[DD-PBE0 on HSE06 geometries] h-boron nitride (#194), defect pair of a substitutional Be impurity at the B site and a substitutional Be impurity at the B site (Be_B–Be_B), q = +1, S = 3/2, approximately C1 symmetry, experimental lattice: spin population summed over all B atoms = -0.11 electrons, spin population summed over all Be atoms = 0.01 electrons, spin population summed over all N atoms = 3.10 electrons
[DD-PBE0 on HSE06 geometries] hexagonal gallium mononitride, defect pair of a substitutional B impurity at the Ga site and a Be interstitial defect (B_Ga–Be_i), q = +1, S = 1/2, approximate Cs symmetry (remark: this charge is never the stable one): spin population summed over all B atoms = 0.49 electrons, spin population summed over all Be atoms = 0.02 electrons, spin population summed over all Ga atoms = 0.18 electrons, spin population summed over all N atoms = 0.30 electrons
[DD-PBE0 on HSE06 geometries] magnesium monoxide (#225), defect pair of a substitutional B impurity at the Mg site and a substitutional Sc impurity at the Mg site (B_Mg–Sc_Mg), q = -1, S = 1/2, approximate Cs symmetry: spin population summed over all B atoms = 0.59 electrons, spin population summed over all Mg atoms = 0.06 electrons, spin population summed over all O atoms = 0.23 electrons, spin population summed over all Sc atoms = 0.12 electrons